crystal  space group  method  remark  energy relative to the composition-weighted average of BeZn3Se4 and BeCd3Se4 in their P-43m forms [meV atom⁻¹]
BeZnCd2Se4  P-42m, no. 111  DFT (r2SCAN)  doubtful: the cell and its end members may not have kept one structure  12.67